We ran DFT (r2SCAN) on the (111) face of Sc2TiMn3Si3 (scandium titanium manganese silicide) [Amm2, no. 38] and found that its surface energy per unit area is 1.89 J/m2. When LiMnCoSb [F-43m] is calculated with DFT (r2SCAN), the density is 7.34 g cm⁻³, the E_coh is 3.22 eV atom⁻¹ and the total DOS at the Fermi energy is 0.261 per eV per atom. When C2CoLiO6 [R-3, no. 148] is calculated with r²SCAN+U, the net spin moment is 0.00 Bohr magnetons per atom. We ran DFT (r2SCAN) on GdAsO3 [Cm] and found that its K0 is 55 GPa. We ran DFT (r2SCAN) on the Mn-Au compound MnAu [P4/mmm, no. 123] and found that its density is 12.72 g cm⁻³, its E_hull (compound itself excluded from the hull) is -12 meV atom⁻¹, its E_coh is 3.67 eV atom⁻¹ and its total DOS at the Fermi energy is 0.34 per eV per atom. When PdOsS3 [P63/mmc] is calculated with r²SCAN+rVV10, the ΔHf is -0.09 eV atom⁻¹. When NaSr2TcO6 (sodium strontium technetium oxide) [P2_1/c, no. 14] is calculated with DD-r²SCANH with spin-orbit coupling, the Eg^dir − Eg (DD-r2SCANH) is 0.10 eV. We ran DFT (r2SCAN) on the Fe-Ga-Al compound FeGaAl [Cm, no. 8] and found that its volume per atom is 13.2 A^3/atom.